Computed values

| Formula | Symmetry | Method | Resistivity times mean free path along worst axis [×10⁻¹⁶ Ω m²] |
|---|---|---|---|
| HfZrRh2Cu2In2 | P-4m2 | DFT (r2SCAN) | 12.8 |